Simulation summary

## green phase BaCuO₅Y₂
revPBE+D3 results
remark: in its own antiferromagnetic order
magnetic moment: 0.00 μB/atom